Calculated properties

crystal  symmetry  case  method  remark  result
Ni₆Zn₂Ge  -  (101̄0)-oriented slab, ~12 Å thick, indexed on the ordered crystal's axes, outermost Ni replaced by Pt  r2SCAN  -  vacuum work function 5.1 eV
ScAg2In  Fm-3m  Cu substituting for Ag, 1 in 16  PBEsol  -  N(E) within ~0.4 eV of E_F 0.388 states/eV per atom
Mg₂Rh₃In  P4/mmm  (110) surface, film 8.9 angstroms in thickness  PBEsol  -  surface energy γ 1.7 J/m2
ScCr2Te4  C2/m  (010) surface, 9.9 Å film  r2SCAN  -  surface energy γ 0.6 J/m2
In₆N₅As  P3m1  V_In[0] (site 6 of 6), 36 atoms per supercell  r2SCAN  doubtful: the moment doesn't fit the electron count, so bands are partly filled on this k-mesh  total spin moment per cell 1.5 Bohr magnetons; largest atomic spin magnetic moment 0.381 Bohr magnetons
Sc₄TiSb₅  I4/mmm  -  PBEsol  -  N(E) within ~0.2 eV of E_F 0.395 states/eV per atom; shear modulus (VRH average) 38.51 GPa; Young's modulus (Voigt–Reuss–Hill average) 98.92 GPa; elastic stiffness c11 125.6 GPa; elastic stiffness c12 80.09 GPa; elastic stiffness c13 23.73 GPa
Cd₃ZnSe₂Te₂  Pm  Cu_Cd (site 2 of 3), 1 of 12 replaced  r2SCAN  -  substitution energy 1.8 eV
wolframite-type nickel molybdate  -  C_O (next to 2 Mo and 1 Ni), 1 of 32 replaced  PBEsol  not the ground state; doubtful: the moment doesn't fit the electron count, so bands are partly filled on this k-mesh  total spin moment per cell 13.85 Bohr magnetons; largest atomic spin magnetic moment 1.426 Bohr magnetons
Nb₂Mo₄IrRh  Pm  -  PET-MAD-S 1.6 (machine-learned potential)  -  atomic volume 16 Å^3/atom
Mg₂TiAu₃  P4/mmm  (101) surface, film 6.0 angstroms in thickness  HSE06  doubtful  vacuum work function 3.8 eV
Sc₄AsS₃  I4/mmm  (100) surface, film 13.1 angstroms in thickness  PET-OMAD-S (machine-learned potential)  -  surface energy γ 0.6 J/m2
Y₅Ge₂O₁₂  C2/m  F_O (site 3 of 4), 1 of 24 replaced  HSE06  -  substitution energy -4.4 eV